Simulation summary

Si(001)-(2×1):Cl surface, apart from the reacting sites, reaction GaCl3(g) → GaCl2* + Cl* (dissociative adsorption) at the two atoms of one dimer (bare Si and bare Si), 2.36 nm² cell / RPBE//r2SCAN+rVV10 (remark: not checked against measurements) / E<sub>ads</sub> before reaction (negative = bound): -0.08 eV / reaction energy with the separated reactants as the zero of energy, to the product: -1.25 eV
amorphous SiO<sub>2</sub> with a surface OH concentration of 4.1 per nm², reaction OH* + MeSO3H → O3SMe* + H2O (surface group's replacement), 1.45 nm² cell / ωB97M-V//r2SCAN+rVV10 (remark: not checked against measurements; one patch of a glass that a learned potential made) / E<sub>ads</sub> before reaction (negative = bound): -1.13 eV / net reaction energy including product desorption, from separated reactants to separated products: -0.41 eV / reaction energy at the most stable site found, from separated reactants to separated products: -0.50 eV / reaction energy ΔE, separated reactants → adsorbed products (before desorption): -0.92 eV / energy needed to release the adsorbed product into the gas phase: 0.51 eV
H-terminated Si<sub>0.5</sub>Ge<sub>0.5</sub>(100)-(2×1) with one H per dimer atom, etch step (*Ge)(*Si)SiF2 + HF(g) → (*Ge)SiF3 + *SiH (HF breaking the Si-Si back bond; once the site has reacted with 1 HF), at the Si that starts bonded to F at 1.60, F at 1.61, Si at 2.35 and Ge at 2.39 Å, whose 2.35 Å bond breaks, 1.22 nm² cell / HSE06-D3(BJ)//r2SCAN+rVV10 (remark: not checked against measurements; one random arrangement of the alloy) / adsorption energy E<sub>ads</sub> before reaction (negative = exothermic): -0.25 eV / product energy minus the sum of the isolated reactant energies: -1.09 eV